Calculated properties

With PBEsol, we obtain for Cd4 S5 Zn1 (I-4m2) (-1.6% biaxial strain parallel to (001)) an average volume per atom of 23.4 Å³/atom.